* pristine Ru(0001), reaction RuCp2 → C10H9Ru* + H* (by C-H scission; RuCp2 = bis(cyclopentadienyl)ruthenium) at a full inhibitor layer of butylphosphonic acid (bound by BuPO3H2 → PC4H10O3* + ½ H2; 5.7 per nm²), less one molecule per cell,, 1.57 nm² cell: optB88-vdW//r2SCAN+rVV10 (remark: not checked against measurements; an unconfirmed saddle; the reference layer relaxed to a lower form; the top may be a constrained point on the way into the layer) energy of the transition state with respect to the separated reactants 1.38 eV, surface reaction barrier starting from the adsorbed state 2.03 eV, shift of the transition-state energy by the inhibitor, inhibited less uninhibited surface, each at its best site 2.94 eV
* amorphous SiO2 with 4.1×10¹⁴ OH/cm², reaction O-H* + Ru(EtCp)2 → O-Ru(EtCp)* + EtCpH (Ru(EtCp)2 = bis(ethylcyclopentadienyl)ruthenium) at a full inhibitor layer of (diethylamino)trimethylsilane (bound by SiMe3(NEt2) + H* → SiC3H9* + C4H11N; 2.8 per nm²), less one molecule per cell,, 1.45 nm² cell: HSE06-D3(BJ)//r2SCAN+rVV10 (remark: not checked against measurements; one patch of a glass that a learned potential made; the slab has a lower form) energy of the transition state with respect to the separated reactants 1.75 eV, surface reaction barrier starting from the adsorbed state 2.67 eV, ΔE, separated reactants → adsorbed products 1.01 eV, ΔE, separated reactants → separated products 2.01 eV
* β-Si3N4(0001) with 6.0 × 10¹⁴ cm⁻² OH and 6.0 × 10¹⁴ cm⁻² NH, reaction N-H* + Mo(C6H6)2 → N-Mo(C6H6)(C6H6·H)*, 1.50 nm² cell: optB88-vdW//r2SCAN+rVV10 (remark: r2SCAN+rVV10 missed its lab check on barriers; a higher saddle may lie on the way; a lower path may exist; a structure isn't fully relaxed; from a constrained structure, not a true saddle; its electronic state is in doubt; the path was followed in a higher electronic state; the saddle may be that of another motion; the slab has a lower form) energy of the transition state with respect to the separated reactants 1.96 eV
* pristine W(110), reaction Mo(NMe2)4 → Mo(NMe2)3* + NMe2* (Mo(NMe2)4 = tetrakis(dimethylamido)molybdenum) at a full inhibitor layer of acetic acid (bound by AcOH → C2H3O2* + ½ H2; 7.4 per nm²), 1.48 nm² cell: r2SCAN+rVV10 (remark: not checked against measurements; from a constrained structure, not a true saddle; the inhibitors move aside, over an unknown barrier) energy of the transition state with respect to the separated reactants 7.18 eV, surface reaction barrier starting from the adsorbed state 7.73 eV, shift of the transition-state energy by the inhibitor, inhibited less uninhibited surface, each at its best site 11.99 eV
* vitreous Al2O3, reaction Al-O + H2 → Al-H + H-O of one molecule with one Al-O bond, at one 1.79 Å bond picked as typical, with the attacked Al bonded to 5 O, and the leaving O to 3 Al at angles of 121° and 129° to the bond: r2SCAN+rVV10 (remark: barely checked against measurements; a learned potential made the glass; probably about 0.2 eV too low, to judge by coupled cluster on molecules; the search is unsure in glasses with a metal; the attacked bond doesn't fully break; a higher saddle may lie on the way) relative TS energy ΔE_TS (w.r.t. the gas-phase reactant and guest-free glass) 2.66 eV